First-principles data

Q: What does DFT-r2SCAN give for the Al-C pair (AlB–CB) in hexagonal BN (at the measured lattice, charge -1) (remark: such values missed their lab check, which had only other elements)?
A: The initial-state B 1s core-level shift (CLS) in binding energy vs. pristine bulk, mean over 2 atoms 3.6 Å from the defect centre is -0.09 eV, the B 1s E$_{B}$(defective) − E$_{B}$(pristine) in the initial-state picture for an atom 4.2 Å from the defect centre is -0.16 eV and the B 1s E$_{B}$(defective) − E$_{B}$(pristine) in the initial-state picture for an atom 4.4 Å from the defect centre is -1.14 eV.